DFT results

SiHBr$_{3}$ on (131)-oriented C54 TiSi$_{2}$ with a mixed Si/Ti terminating layer (crystal axes chosen so that a < b < c) by optB88-vdW//rev-vdW-DF2 (remark: the same calculation in rev-vdW-DF2 missed its lab check on binding energies; some starts fell apart, so it may be short-lived) => ΔG of adsorption at 200 °C and a pressure of 10 Pa, harmonic adsorbate model -0.04 eV, ΔG of adsorption at 300 °C and a pressure of 10 Pa, harmonic adsorbate model 0.21 eV, ΔG of adsorption at 400 °C and a pressure of 10 Pa, harmonic adsorbate model 0.46 eV